We ran ωB97M-V/SMD//B3LYP-D4 on the aqueous-phase Si-O bond breaking of the silylated oxide or low-k film cluster model Si(C$_2$H$_5$)(CH$_3$)$_2$-OSiH$_3$ by HF (explicit solvation by 3 further H2O, 1 mol dm⁻³ etchant, associative mechanism as an alternative to the lowest route found) (remark: this method missed its lab check) and found that its ΔG‡(25 °C, largest rise from reactants or any earlier minimum) is 110.5 kJ mol⁻¹.
We ran binary-encounter-Bethe (BEB) theory on G0W0 levels//ωB97X-D3(BJ) on gaseous GeHMeCl (name: chlorohydrido(methyl)germanium) (remark: not checked against measurements) and found that its total electron ionization cross section at 70 eV is 10.8 Å², its total electron ionization cross section at 100 eV is 10.2 Å², its total electron ionization cross section at 200 eV is 7.68 Å², its total electron ionization cross section at 500 eV is 4.32 Å² and its total electron ionization cross section at 1000 eV is 2.57 Å².
We ran r2SCAN on an In atom (bonded to 5 O; 3.31 Å from the defect) at interstitial H (charge +1; as a hydroxyl; nearest metals Zn at 2.4 Å, Zn at 2.5 Å, Zn at 2.5 Å, In at 2.8 Å and Zn at 2.9 Å) in amorphous In-Zn oxide (In:Zn = 2:1) (remark: such values missed their lab check, which had only other elements; a learned potential made the glass) and found that its C_Q (e²qQ/h) of ¹¹⁵In is -135 MHz and its asymmetry parameter of the nuclear quadrupole interaction is 0.70.
We ran r2SCAN with semicore states on a Zn atom (bonded to 4 O at 1.90 to 2.03 Å) in amorphous In-Zn-O with In:Zn = 1:2 (defect-free, melt-quenched sample 6) (remark: such values missed their lab check; a learned potential made the glass) and found that its nuclear quadrupole coupling constant C_Q of ⁶⁷Zn is 19.7 MHz.
We ran HSE06 (partly with r2SCAN force constants) + T-matrix and Boltzmann transport on the zinc interstitial (Zn$_{i}$) in 4H-silicon carbide (4H, charge state 0, N$_d$ = 1×10²⁰ cm⁻³, 300 K, single-mode relaxation-time approximation) (remark: the same calculation in r2SCAN missed its lab check; from a small supercell, whose images affect the defect strongly) and found that its phonon frequency at 50% cumulative lattice thermal conductivity is 2.4 THz and its cutoff phonon mean free path for 50% accumulation of κ$_{lat}$ is 840 nm.
When an O atom (neighbours In at 2.11 Å (which has 5 O), In at 2.19 Å (6 O), In at 2.31 Å (6 O), In at 2.34 Å (6 O), In at 2.62 Å (6 O); 2.44 Å from the defect) at an O vacancy (charge +2; the missing O was bonded to 3 In; nearest metals In at 2.2 Å, In at 2.3 Å, In at 2.4 Å, In at 3.1 Å and In at 3.2 Å) in In$_2$O$_3$ with an amorphous structure (1 eV smearing, energy calibration from the experimental ZnO peak position) is calculated with LAK with a full core hole on r2SCAN geometries (remark: such values missed their lab check; a learned potential made the glass), the O K-edge XANES onset energy at σ = 0.25 Mb is 531.60 eV, the spectral centroid E$_c$ of the oxygen K-edge absorption in the range 528 to 548 eV is 538.00 eV, the location of the 1st of 2 maxima in the O K-edge absorption cross-section is 533.6 eV and the energy of the 2nd of 2 peaks in the O K-edge XANES is 538.7 eV.
When the titanium-hydrogen pair (Ti$_{Mg}$–H$_{i}$) in magnesium oxide (MgO) (charge 0, spin 1/2, about Cs symmetry, nucleus: O with 1 H at 2.01 Å, 5 Mg at 2.01 to 2.26 Å and 1 Ti at 2.15 Å, 2.15 Å from the atom with the most spin, mean of 2 alike) is calculated with r2SCAN on HSE06 geometries, the nuclear quadrupole coupling constant of ¹⁷O is 1.72 MHz and the net spin within the atom's Voronoi cell is 0.012 electrons.
When a bilayer of ZrSSe (Se-Zr-S from the bottom) on GaSe in AbbA BaC stacking (sites lettered from the bottom, anions in capitals, strained to a common lattice) is calculated with optB86b-vdW (remark: not checked against measurements; sensitive to the choice of valence shells), the perpendicular distance between facing atomic planes of neighbouring layers is 3.203 Å.
We ran r2SCAN ΔSCF on an O atom (neighbours In at 2.12 Å (which has 5 O), In at 2.12 Å (4 O), In at 2.16 Å (5 O); 2.52 Å from the defect) at an O vacancy holding one H (charge +1; as H on metal; the missing O was bonded to 4 In; nearest metals In at 2.1 Å, In at 2.1 Å, In at 2.5 Å, In at 2.9 Å and Zn at 3.7 Å) in amorphous phase of In-Ga-Zn-O with 10:1:1 cation stoichiometry (remark: not checked against measurements; a learned potential made the glass; without the cell's charged background, about 0.2 eV higher per unit of positive charge) and found that its ΔBE(O 1s) relative to the O mean in the defect-free film is 0.19 eV.
When the gas-phase dissociative ionization e⁻ + Zr(OMe)4(NCMe) → Zr(OMe)3(NCMe) + OCH3⁺ (rearranged) + 2 e⁻ (NCMe: acetonitrile) is calculated with B2GP-PLYP-D3(BJ)//ωB97X-D3(BJ) (remark: not checked against measurements), the thermodynamic threshold (T = 0 K) is 11.43 eV.
We ran harmonic transition-state theory on RPBE//rev-vdW-DF2 on CH$_3$CH$_2$I(ads) → C$_2$H$_5$(ads) + I(ads) on Ir(111) at an I precoverage of 4.8 nm⁻² (A = 1.03 nm²) (remark: further bonds break past the saddle; the reactant is unbound in this method, so this means little) and found that its 200 °C forward rate constant, log10(k/s⁻¹) is 7.0, its 300 °C forward rate constant, log10(k/s⁻¹) is 8.0 and its 400 °C forward rate constant, log10(k/s⁻¹) is 8.7.
When H_i in low-density a-InGaZnO$_4$ (ρ = 5.53 g/cm³) (realization no. 7 of the 168-atom cell) is calculated with HSE06 + transition-state theory with r2SCAN prefactors (remark: a learned potential made the glass; the activation energy is too high, to judge by measurements), the Arrhenius pre-exponential of the diffusivity as log10(D$_0$ in cm²/s), q = +1, T = 100–400 °C is -1.1.
When Cl on O's site next to Cl on O's site in α-Al2O3 [R-3c] (charge +1, spin 1/2, about C1 symmetry, nucleus: O with 4 Al at 1.80 to 2.01 Å, 1.8 Å from the atom with the most spin) is calculated with HSE06 (remark: this charge is never the stable one), the smallest-magnitude principal value of the ¹⁷O hyperfine tensor is -52.8 MHz, the oxygen-17 hyperfine interaction tensor eigenvalue with the middle absolute value is -53.1 MHz, the largest-magnitude principal value of the ¹⁷O hyperfine tensor is -68.9 MHz and the core-polarisation term of the isotropic ¹⁷O HFCC is 2.98 MHz.
When InAlP2 (P-4m2) with Mg on 6.25% of the In sites (6.8×10²⁰ cm⁻³) (ordered alloy, periodic array of neutral dopants, at the undoped r2SCAN lattice, no spin-orbit coupling) is calculated with TASK on r2SCAN geometries (remark: the same calculation in HSE06 missed its lab check), the optical effective mass m*$_{opt}$ (undoped host, rigid bands, same hole concentration) is 0.646 m_e and the unscreened Drude plasma frequency of the pure host with equivalent rigid-band hole doping is 1.21 eV.
When the conversion of surface-bound (CH$_3$)$_3$CNH$_2$ to surface-bound CH$_3$C(CH$_2$)(CH$_3$)NH$_2$ and one H adatom on Rh(111) with acac preadsorbed at an areal density of 1.9 nm⁻² (1.57 nm² cell, acac: acetylacetonate) is calculated with RPBE//rev-vdW-DF2 (remark: any barrier to entering the layer is left out), the TS energy vs. gas-phase reactant is 1.09 eV.
We ran HSE06 on the aluminum-nitrogen pair (AlSi–NO) in disilicon dinitride oxide (Si$_2$N$_2$O) [Cmc2$_1$] (charge 0, spin 1, about C1 symmetry, nucleus: N with 3 Si at 1.69 to 1.74 Å, 2.74 Å from the atom with the most spin) and found that its ¹⁴N Fermi contact hyperfine constant is 0.90 MHz, its axial part b of the ¹⁴N hyperfine interaction (A∥ = a$_{iso}$ + 2b) is 1.45 MHz, its ¹⁴N quadrupole coupling constant e²qQ/h is -1.84 MHz, its nuclear quadrupole coupling asymmetry η is 0.03, its net spin within the atom's Voronoi cell is 0.046 electrons and its s-projected spin magnetization within the atom's PAW sphere is 0.001 electrons.
When the second intermediate in the aqueous cleavage of the Ge-Ge bond of Ge(GeH3)(OH)F-GeH3 (a cluster model of germanium) by water (3 further explicit waters, in pure water, associative path; at this point: with the bond broken and a new group on the center) is calculated with B3LYP-D4/C-PCM, the germanium–germanium separation along the bond to the leaving group is 4.309 Å.
We ran LAK on r2SCAN geometries on an O atom (neighbours Zn at 1.98 Å (which has 4 O), Zn at 2.08 Å (4 O), In at 2.14 Å (3 O), In at 2.21 Å (6 O); 3.0 Å from the defect) at an O vacancy holding one H (charge 0; as H on metal; the missing O was bonded to 2 In and 1 Ga; nearest metals Ga at 1.8 Å, In at 2.4 Å, In at 2.5 Å, Ga at 3.1 Å and Zn at 3.2 Å) in amorphous phase of In-Ga-Zn-O with 3:1:2 cation stoichiometry (remark: not checked against measurements; a learned potential made the glass; it may ionize in a larger cell; this form is never the stable one in HSE06) and found that its ¹⁷O isotropic hfcc is -40.1 MHz, its ¹⁷O hyperfine principal value (smallest in magnitude) is -31.4 MHz, its oxygen-17 principal hyperfine parameter A of intermediate magnitude is -31.7 MHz and its largest-magnitude principal value of the ¹⁷O hyperfine tensor is -57.2 MHz.
We ran r2SCAN on V on Ta's site in amorphous Ta50Si20N30 (mean over sites) (remark: not checked against measurements; a learned potential made the glass) and found that its ΔE$_{sub}$, reference: bulk V, bulk Ta is 0.06 eV.
When an O atom (bonded to 3 Ga; 3.68 Å from the defect) at interstitial H (charge -1; as a hydroxyl; nearest metals Zn at 2.5 Å, Ga at 2.5 Å, Ga at 2.5 Å, Ga at 2.6 Å and Ga at 2.8 Å) in amorphous Ga-Zn oxide (Ga:Zn = 5:1) is calculated with r2SCAN (remark: such values missed their lab check; a learned potential made the glass; metals trap two of the electrons; includes a lasting rearrangement of the glass), the ¹⁷O NMR quadrupolar coupling parameter C_Q is 5.68 MHz and the asymmetry parameter of the nuclear quadrupole interaction is 0.48.
We ran r2SCAN+rVV10//rev-vdW-DF2 on dissociation of adsorbed AlH(CH$_3$)$_2$Cl into adsorbed AlH(CH$_3$)Cl and CH$_3$ on Al/Cu-terminated η2-CuAl(001) (axis setting b < c < a) (remark: the same calculation in rev-vdW-DF2 missed its lab check) and found that its barrier height from the adsorbed reactant to the transition state is 0.12 eV.
We ran PBE0-D3(BJ)//ωB97X-D3(BJ) on the product complex of the gas-phase ligand exchange Ti(N(CH3)2)3Cp + AlCl3 → Ti(N(CH3)2)3Cl + AlCpCl2 (spin-zero state) (remark: not checked against measurements) and found that its enthalpy relative to the separated reactants at 298 K is -63.2 kJ mol⁻¹.
When a C atom (bonded to H, 2 C and Mg; one of 10 alike) of intact adsorbed MgCp2 on β-Si3N4(0001) with 6.0 OH and 6.0 NH per nm² (coverage 0.67 per nm²) is calculated with r2SCAN+rVV10 (remark: the surface is metastable, as it has a lower form), the carbon–hydrogen bond length is 1.08 Å, the C-C bond distance is 1.42 Å, the carbon–magnesium bond length is 2.40 Å and the height h above the top non-H atom of the adsorbate-free slab is 2.2 Å.
We ran ωB97M-V//ωB97X-D3(BJ) on the reactant complex of the gas-phase protolysis Ru(Me-amd)2(CO)2 + (CH3)3CNH2 → Ru((CH3)3CNH)(Me-amd)(CO)2 + HMe-amd (singlet; HMe-amd: N,N'-dimethylacetamidine, Me-amd: N,N'-dimethylacetamidinate) (remark: not checked against measurements) and found that its enthalpy relative to the separated reactants at 298 K is -39.0 kJ mol⁻¹.
We ran r2SCAN on N on S's site next to Ta on Mo's site in 2H-MoS2 [P63/mmc] (2H polytype, at the measured lattice, charge 0) (remark: such values missed their lab check, which had only other elements) and found that its S 2p XPS binding energy shift from the pristine host (initial-state approximation, one atom 4.0 Å away from the defect center) is -0.12 eV, its S 2p XPS binding energy shift from the pristine host (initial-state approximation, one atom 4.1 Å away from the defect center) is -0.12 eV and its Mo 3d XPS binding energy shift from the pristine host (initial-state approximation, one atom 4.1 Å away from the defect center) is -0.10 eV.
When a short-circuited Mo(110)/wurtzite Al$_{0.67}$Sc$_{0.33}$N(0001)/Mo(110) capacitor (8 cation planes thick, ordered alloy with zigzag chains of the rarer cation, bcc Mo strained to fit the film, abrupt single-domain model, with W in place of the metal of the electrode's first plane at its top interface, polarized away from the top interface) is calculated with LDA on r2SCAN+rVV10 geometries (remark: not checked against measurements), the out-of-plane electric field E$_{film}$ (negative if opposed to the polarization P) is 2.1 MV/cm.
When an O vacancy in amorphous In-Ga-Zn oxide (In:Ga:Zn = 2:1:2) (Fermi level at the conduction band minimum, against ½O2) is calculated with HISS (remark: a learned potential made the glass; not checked against measurements), the standard deviation of the defect formation energy across sites (q = +2) is 0.64 eV.
We ran r2SCAN+rVV10 on the reaction Zr(NH2)3* + F* → Zr vacancy + ZrF(NH2)3(g) at a top Zr atom (originally bonded to 6 F; already out on the surface, 6.4 Å from its lattice site) on ZrO$_2$($\bar{1}$11) (monoclinic, fluorinated surface, 18.0 F/nm²) (rebuilt surface, 1.33 nm² simulation cell) (remark: not checked against measurements; includes a rearrangement of the surface; the surface has many rebuilt forms, and lower ones may exist; the surface is metastable, as it has a lower form) and found that its desorption energy (E$_{des}$) of the etch product is 4.22 eV.
We ran r2SCAN on an In atom (bonded to 4 O; 3.35 Å from the defect) at interstitial H (charge -1; as a hydroxyl; nearest metals In at 2.4 Å, Ga at 2.6 Å, In at 2.6 Å, In at 2.7 Å and In at 2.8 Å) in amorphous In-Ga-O with In:Ga = 3:1 (remark: such values missed their lab check, which had only other elements; a learned potential made the glass; it may ionize in a larger cell; metals trap two of the electrons, and in HSE06 such forms are almost never as stable as charge +1) and found that its C_Q (e²qQ/h) of ¹¹⁵In is 206 MHz and its asymmetry parameter of the nuclear quadrupole interaction is 0.20.
When a Ga atom (bonded to 4 O at 1.81 to 1.93 Å) in amorphous In-Ga-O with In:Ga = 1:5 (defect-free, melt-quenched sample 3) is calculated with LAK on r2SCAN geometries (remark: such values missed their lab check; a learned potential made the glass), the ⁷¹Ga quadrupolar coupling constant C_Q is -23.7 MHz.
When the reaction Ni(PF3)3* → Ni(PF3)3(g) at the added Ni atom (originally bonded to 3 Ni) on Ni(111) with a single adatom (cell area 1.30 nm²) is calculated with RPBE//r2SCAN+rVV10 (remark: not checked against measurements; a state may be metastable), the desorption energy (E$_{des}$) of the etch product is 0.50 eV.
When HF-induced splitting of Ge(OH)$_3$-OGe(OH)$_3$ (GeO$_2$ model cluster) at its Ge–O bond under aqueous conditions (1 extra explicit H2O, etchant concentration 1 mol/L, stepwise via adduct) is calculated with ωB97M-V/C-PCM//B3LYP-D4 (remark: this method missed its lab check; the change with temperature is unreliable), the log10 of the pseudo-first-order Eyring rate constant per bond in s⁻¹ at 80 °C and 1 mol/L etchant is 5.7.